## Cu2MgSiSe4 (space group Pmn21)
r²SCAN+rVV10 results
formation enthalpy: -0.63 eV atom⁻¹